[BLYP] InAl3N2P2 [Cmm2, no. 35]: density of states N(E) averaged over approximately EF ± 0.2 eV = 0.092 states/eV per atom
[SevenNet-l3i5 (machine-learned potential)] Hf2TiVO8 [Pmm2, no. 25], P = 1.5 GPa: cell volume per atom = 12.8 Å³/atom
[DFT-r2SCAN] Sc2RuAu [Fm-3m, no. 225]: cell volume per atom = 17.8 Å³/atom
[DFT-PBEsol] HfTi2Pt4Sb4 [Aem2, no. 39] (remark: doubtful: it relaxed to a cell whose proportions differ from the given one's by over 8%): cell volume per atom = 21.5 Å³/atom
[PET-OMat-S (machine-learned potential)] PdIrNi2Ge2 [P-6m2, no. 187]: E_form = -0.19 eV/atom
[TASK] Sc2Bi2Sb2Se9 [Cm, no. 8]: theoretical band gap Eg = 1.48 eV
[DFT-r2SCAN] Li6WO6 [R-3, no. 148] (remark: without LO-TO splitting): highest Γ-point phonon frequency = 796 1/cm
[DFT-r2SCAN] Ag4Cu3Al [I4/mmm, no. 139]: lattice parameter along the a axis = 3.956 angstrom, length of lattice vector c = 15.11 angstrom, density ρ = 9.113 g/cc, average distance from each atom to its closest neighbor = 2.718 angstrom, shortest Ag–X distance (X in the first shell) = 2.706 angstrom, first-shell Ag bond distance (max.) = 2.798 angstrom
[MACE-MPA-0 (machine-learned potential)] La2Cu2Se5 [P42/m, no. 84]: E_form = -1.13 eV/atom
[TPSS] ScTiPd6 [P4/mmm, no. 123], (001)-plane biaxial strain: +2%, cell clamped out of plane (remark: doubtful): density of states N(E) averaged over approximately EF ± 0.2 eV = 0.513 states/eV per atom
[DFT-HSE06] Ta3Co2 [I4/mmm] (remark: doubtful: it includes the strain energy of another functional's geometry): E_form = 0.24 eV/atom
[DFT (LDA)] HfPtS3Te [P3m1, no. 156], ε = +4.5% along [0001], all other strain components zero (remark: doubtful: the gap is so narrow that the bands may be crossed or inverted): theoretical band gap Eg = 0.09 eV